DFT results

InGaP2 in P3m1, 3 + 3 superlattice / DFT (r2SCAN) / calculated energy gap: 0.86 eV [measured: Ga0.5In0.5P (alloy, F-43m): band gap = 1.9 eV (298 K, direct, random alloy (disordered Ga/In))]
PuSn2 in P6/mmm / DFT (PBEsol) / calculated energy gap: 0.00 eV
AlWTa2 in No. 123 / hybrid DFT (HSE06) / calculated energy gap: 0.00 eV
PbS2 (lead disulfide) in No. 140 / N12-SX / calculated energy gap: 0.69 eV